DFT results

* reaction SiH$_{3}$Cl* → SiH$_{2}$Cl* + H* on Ni/Si-terminated NiSi(111) precovered with 1.9 (EtCp) per nm², 1.54 nm² cell: harmonic transition-state theory on rev-vdW-DF2 (remark: this method missed its lab check on clean surfaces' barriers; an adsorbed state may be short-lived; no saddle, as the path falls straight to the products) log10 of the forward rate constant in s⁻¹ (200 °C) 10.8, log10 of the forward rate constant in s⁻¹ (300 °C) 11.0, log10 of the forward rate constant in s⁻¹ (400 °C) 11.2
* Ti(HI)(NH)I$_{3}$* → Ti(NH)I$_{3}$* + HI* on N/Ti-terminated TiN(100): harmonic transition-state theory on r2SCAN+rVV10//rev-vdW-DF2 (remark: the same calculation in rev-vdW-DF2 missed its lab check on barriers) log10 of the forward rate constant in s⁻¹ (200 °C) 12.3, log10 of the forward rate constant in s⁻¹ (300 °C) 12.4, log10 of the forward rate constant in s⁻¹ (400 °C) 12.5
* elementary step Ir(CH$_{2}$CHCH$_{2}$)(CO)$_{3}$* → Ir(CO)$_{3}$* + CH$_{2}$CHCH$_{2}$* over Ir(111) in the presence of 5.6 preadsorbed NH species per nm², 1.61 nm² cell: harmonic transition-state theory on RPBE//rev-vdW-DF2 (remark: a bond is so stretched that an adsorbate may be little more than its pieces; a ligand is bound by another atom than usual; the layer rearranges into a higher form than its reference, and a lower one may exist; an adsorbed state may be short-lived; the layer has a lower arrangement that the search missed; the barrier may be far too high, as the path may not begin at the reactant's lowest pose; the search may have missed a lower arrangement of the layer; the barrier may be far too high, as the top wasn't joined to the reactant; no saddle, as the path falls straight to the products; may be too fast, as any rise to the separated fragments isn't counted) log10 of the forward rate constant in s⁻¹ (200 °C) 1.4, log10 of the forward rate constant in s⁻¹ (300 °C) 3.4, log10 of the forward rate constant in s⁻¹ (400 °C) 4.7
* *SiH$_{4}$ + *F → *SiH$_{3}$ + *HF over Si-terminated HfSi(210) (cell axes b < c < a): harmonic transition-state theory on optB88-vdW//rev-vdW-DF2 (remark: the same calculation in rev-vdW-DF2 missed its lab check on barriers) log10 of the forward rate constant in s⁻¹ (200 °C, per site at unit coverages) -4.8, log10 of the forward rate constant in s⁻¹ (300 °C, per site at unit coverages) -1.6, log10 of the forward rate constant in s⁻¹ (400 °C, per site at unit coverages) 0.7, log10 of the backward rate constant in s⁻¹ (300 °C, per site at unit coverages) 11.2
* reaction Ni(CH2CHCH2)(Cp)* → Ni(CH2CCH2)(Cp)* + H* on Ni-terminated δ-Ni2Si(100) (axes b < a < c) precovered with 2.9 N(CH3)2 per nm², 1.05 nm² cell: harmonic transition-state theory on r2SCAN+rVV10//rev-vdW-DF2 (remark: the same calculation in rev-vdW-DF2 missed its lab check on clean surfaces' barriers; the layer rearranges into a higher form than its reference, and a lower one may exist; an adsorbate's ring lies on the surface, and has nearly left its metal; may be too fast, as any rise to the separated fragments isn't counted) log10 of the forward rate constant in s⁻¹ (200 °C) 4.0, log10 of the forward rate constant in s⁻¹ (300 °C) 5.7, log10 of the forward rate constant in s⁻¹ (400 °C) 6.9
* SiClF$_{3}$(a) → SiF$_{3}$(a) + Cl(a) on Ti$_{5}$Si$_{3}$(0001)-Si/Ti: harmonic transition-state theory on rev-vdW-DF2 (remark: this method missed its lab check on barriers; the program warned about an electronic state) log10 of the forward rate constant in s⁻¹ (200 °C) 8.4, log10 of the forward rate constant in s⁻¹ (300 °C) 9.3, log10 of the forward rate constant in s⁻¹ (400 °C) 9.9, log10 of the backward rate constant in s⁻¹ (300 °C, per site at unit coverages) -7.1, log10 of the reaction probability per collision from the gas (300 °C) 0.0
* reaction Al(acac)(CH3)* → Al(CH3)* + acac* on Al/Cu-terminated η2-CuAl(001) (axes b < c < a), acac: acetylacetonate: harmonic transition-state theory on rev-vdW-DF2 (remark: this method missed its lab check on barriers) log10 of the forward rate constant in s⁻¹ (200 °C) -3.6, log10 of the forward rate constant in s⁻¹ (300 °C) -0.3, log10 of the forward rate constant in s⁻¹ (400 °C) 2.1, log10 of the backward rate constant in s⁻¹ (300 °C, per site at unit coverages) 8.1
* reaction HfCp2* + H* → Hf(Cp)* + CpH* on Hf/N-terminated HfN(100): harmonic transition-state theory on rev-vdW-DF2 (remark: this method missed its lab check on barriers; only an estimate, as no saddle converged) log10 of the forward rate constant in s⁻¹ (200 °C, per site at unit coverages) -15.9, log10 of the forward rate constant in s⁻¹ (300 °C, per site at unit coverages) -10.8, log10 of the forward rate constant in s⁻¹ (400 °C, per site at unit coverages) -7.1, log10 of the backward rate constant in s⁻¹ (300 °C, per site at unit coverages) -2.0
* CH$_{2}$CHCCH(ads) → CH$_{2}$CHCC(ads) + H(ads) on Al-terminated Ni$_{2}$Al$_{3}$(10$\bar{1}$1): harmonic transition-state theory on optB88-vdW//rev-vdW-DF2 (remark: the same calculation in rev-vdW-DF2 missed its lab check on barriers) log10 of the forward rate constant in s⁻¹ (200 °C) -2.0, log10 of the forward rate constant in s⁻¹ (300 °C) 0.8, log10 of the forward rate constant in s⁻¹ (400 °C) 2.7, log10 of the backward rate constant in s⁻¹ (300 °C, per site at unit coverages) 2.7, log10 of the reaction probability per collision from the gas (300 °C) 0.0
* reaction IrCl3* → IrCl2* + Cl* on Si-terminated IrSi(011) (axes b < a < c) precovered with 3.8 N(CH3)2 per nm², 1.57 nm² cell: harmonic transition-state theory on r2SCAN+rVV10//rev-vdW-DF2 (remark: the same calculation in rev-vdW-DF2 missed its lab check on clean surfaces' barriers; the layer rearranges into a higher form than its reference, and a lower one may exist; an adsorbed state may be short-lived; it may split as it lands; the saddle has no imaginary mode on a rigid slab; an earlier saddle may be higher; may be too fast, as any rise to the separated fragments isn't counted) log10 of the forward rate constant in s⁻¹ (200 °C) 11.7, log10 of the forward rate constant in s⁻¹ (300 °C) 11.8, log10 of the forward rate constant in s⁻¹ (400 °C) 11.8
* decomposition of surface-bound SiBr$_{2}$ to surface-bound SiBr and Br on Si-terminated ZrSi$_{2}$(021) (c < a < b): harmonic transition-state theory on rev-vdW-DF2 (remark: this method missed its lab check on barriers) log10 of the forward rate constant in s⁻¹ (200 °C) 10.9, log10 of the forward rate constant in s⁻¹ (300 °C) 11.1, log10 of the forward rate constant in s⁻¹ (400 °C) 11.3, log10 of the backward rate constant in s⁻¹ (300 °C, per site at unit coverages) 2.8, log10 of the reaction probability per collision from the gas (300 °C) 0.0
* reaction Ru(dmpd)2* → Ru(dmpd)* + dmpd* on Ru(0001) precovered with 1.3 dmpd per nm², 1.59 nm² cell, dmpd: 2,4-dimethylpentadienyl: harmonic transition-state theory on RPBE//rev-vdW-DF2 (remark: the saddle is mainly another motion than the bond's breaking; may be too fast, as any rise to the separated fragments isn't counted; the reactant is unbound in this method, so this means little) log10 of the forward rate constant in s⁻¹ (200 °C) -1.2, log10 of the forward rate constant in s⁻¹ (300 °C) 1.3, log10 of the forward rate constant in s⁻¹ (400 °C) 3.1
* dissociation of adsorbed Al(CH$_{3}$)$_{2}$ into adsorbed Al(CH$_{3}$) and CH$_{3}$ on the Al/Rh-terminated RhAl(110) surface bearing 8.9 C atoms per nm², 1.01 nm² cell: harmonic transition-state theory on rev-vdW-DF2 (remark: this method missed its lab check on clean surfaces' barriers; the surface itself rearranges; the layer rearranges into a lower form than its reference; the layer has a lower arrangement that the search missed; counts from the reactant's rearranged layer; the top may be too high, as its layer is in a higher form than the reactant's; may include a further rebuilding of the surface; the layer is metastable; no saddle, and the path may rise further) log10 of the forward rate constant in s⁻¹ (200 °C) 9.7, log10 of the forward rate constant in s⁻¹ (300 °C) 10.4, log10 of the forward rate constant in s⁻¹ (400 °C) 10.9, log10 of the backward rate constant in s⁻¹ (300 °C, per site at unit coverages) 5.5
* the reaction Mo(C6H6)(CO)3* → Mo(C6H6)(CO)2* + CO* on Mo(110) precovered with 1.7 C6H6 per nm², 1.75 nm² cell: harmonic transition-state theory on rev-vdW-DF2 (remark: this method missed its lab check on clean surfaces' barriers; the barrier may be too high, as the path starts above the reactants' lowest state; may be too fast, as any rise to the separated fragments isn't counted) log10 of the forward rate constant in s⁻¹ (200 °C) 5.5, log10 of the forward rate constant in s⁻¹ (300 °C) 6.8, log10 of the forward rate constant in s⁻¹ (400 °C) 7.7, log10 of the reaction probability per collision from the gas (300 °C, if the layer doesn't block it) 0.0
* CCCCC(ads) → CCC(ads) + C2(ads) on Al/Cu-terminated θ CuAl$_{2}$(101): harmonic transition-state theory on rev-vdW-DF2 (remark: this method missed its lab check on barriers; the surface itself rearranges) log10 of the forward rate constant in s⁻¹ (200 °C) -3.9, log10 of the forward rate constant in s⁻¹ (300 °C) -1.0, log10 of the forward rate constant in s⁻¹ (400 °C) 1.1, log10 of the backward rate constant in s⁻¹ (300 °C, per site at unit coverages) 1.5
* MoO$_{2}$Cl$_{2}$* + H* → MoO$_{2}$Cl* + HCl* step on Si-terminated MoSi$_{2}$(112) (tetragonal phase) at 7.3 nm⁻² H precoverage, 1.24 nm² cell: harmonic transition-state theory on optB88-vdW//rev-vdW-DF2 (remark: the same calculation in rev-vdW-DF2 missed its lab check on clean surfaces' barriers; the surface itself rearranges; the layer rearranges into a higher form than its reference, and a lower one may exist; an adsorbed state may be short-lived; it may split as it lands; the barrier may be far too high, as the path may not begin at the reactant's lowest pose; may be too fast, as any rise to the separated fragments isn't counted) log10 of the forward rate constant in s⁻¹ (200 °C, per site at unit coverages) -16.5, log10 of the forward rate constant in s⁻¹ (300 °C, per site at unit coverages) -11.2, log10 of the forward rate constant in s⁻¹ (400 °C, per site at unit coverages) -7.4